DFT results

## quartz (silica) (space group P3221), silicon interstitial, total magnetic moment 0 μB for q = +2 and 1 μB for q = +1, metastable configuration at q = +1
HISS results
remark: one vibration describes it poorly; such barriers missed their lab check, and real ones can be far lower
Marcus barrier for electron capture in charge state +2: 0.41 eV

## CH3C(O)CHC(CH2)O adsorbed on CoSi(100) exposing both Co and Si atoms
optB88-vdW//rev-vdW-DF2 results
remark: the same calculation in rev-vdW-DF2 missed its lab check
E_f [CH4(g)/H2O(g)/H2(g) reference]: 3.74 eV

## diamond cubic silicon, bismuth-vacancy complex, total spin moment of 1 μB in the 0 charge state and 2 μB in the -1 charge state
HSE06 results
remark: the spin is unsure; may be a broken-symmetry spin state
configuration-coordinate difference ΔQ between the q = 0 and q = -1 equilibrium geometries: 1.96 amu^½ Å
max. atomic displacement, 0/-1: 0.16 Å

## otherwise clean Si(001)-2×1, reaction SiH2Cl* → SiH2* + Cl* (decomposition of an adsorbed fragment; the group's Cl moves to a surface Si atom that is three or more bonds from its site, and its Si atom bonds to a surface Si atom that is two bonds from its site) at the two atoms of one dimer (Si-SiH2Cl and Ge-Cl), 2.36 nm² cell
RPBE//r2SCAN+rVV10 results
remark: not checked against measurements
reaction energy into the product at the optimal site identified: -0.63 eV

## a-Ga2O3, O atom (bonded to 3 Ga at 1.84 to 1.94 Å), defect-free, melt-quenched sample 3
HSE06 on r2SCAN geometries results
remark: such values missed their lab check; a learned potential made the glass
¹⁷O quadrupole coupling C_Q (eQV_zz/h): 4.09 MHz

## isolated slab with 5 metal-atom layers built from bulk ferroelectric Pca21 HfO2 in the (111) orientation, bulk P along [001], H2O surface density of 4 per 45 Å² on each of the two faces
r2SCAN+rVV10 results
remark: not checked against measurements
relaxation of the metal-layer spacing d_1,2 compared with the bulk crystal (first layer on the positive side of the polarization): 0.9 %
relaxation of the metal-layer spacing d_2,3 compared with the bulk crystal (first layer on the positive side of the polarization): 0.9 %
relaxation of the metal-layer spacing d_3,4 compared with the bulk crystal (first layer on the positive side of the polarization): 0.7 %
relaxation of the metal-layer spacing d_4,5 compared with the bulk crystal (first layer on the positive side of the polarization): 0.5 %

## amorphous InGaZnO4 with 6.9 OH per nm², surface Ga atom (bonded to 4 O, and to O of the adsorbate; 2.6 Å below the adsorbate-free surface's top heavy atom) beside intact adsorbed H2O, coverage 0.86 per nm²
r2SCAN on r2SCAN+rVV10 geometries results
remark: one small patch, and a learned potential made the glass; the surface is metastable, as it has a lower form
Bader atomic charge q(Ga) in the electronic ground state: 1.95 e
final-state partial charge on Ga from Bader analysis, including the charge of the core hole: 2.34 e

## α-alumina (space group R-3c), yttrium-for-aluminum substitution, ground-state structure at each charge state q
HSEsol results
remark: the supercell may bias an open shell's anisotropy; not checked against measurements
minimum principal component of the elastic dipole tensor, charge state +1, Fermi level at the valence band maximum (positive for expansion): 19.8 eV
middle eigenvalue of the elastic dipole tensor, charge state +1, EF at the valence band maximum (positive for lattice expansion): 21.8 eV
elastic dipole tensor, max. principal value (q = +1, EF at VBM, > 0 for expansion): 25.6 eV

## wurtzite ZnO (space group P63mc), interstitial K, in the growth that favours it most, with chemical potentials relative to the elements of -0.62 eV for K
r2SCAN with HSE06 band edges + a hydrogenic model with r2SCAN's band mass results
remark: a lower state may be missing; not checked against measurements
defect formation energy ΔHD,q (q = 0, EF = EV): 3.69 eV

## gas-phase reaction SiH3CH3 → SiHCH3 + H2
transition-state theory on ωB97M-V//PBE0-D3(BJ) with Lindemann falloff results
remark: this method missed its lab check on main-group rates
common logarithm of the gas-phase rate coefficient in s⁻¹ at 300 °C, N2 pressure 100 Pa: -9.2

## 2H-molybdenum disulfide, iron-for-molybdenum substitution
HSE06 results
remark: this method missed its lab check
q_max (stable charge states): 0.00 e
lowest thermodynamically stable charge state: -2 e

## gas-phase reaction La(NHMe)3 → LaH(NHMe)2 + HN=CH2
PBE0-D3(BJ) results
imaginary frequency of the transition state (absolute value): 187 1/cm
interatomic distance between carbon and hydrogen in the transition state, for the bond that breaks: 2.712 Å
interatomic distance between lanthanum and nitrogen in the transition state, for the bond that breaks: 2.636 Å
forming La-H bond length in the transition state: 2.211 Å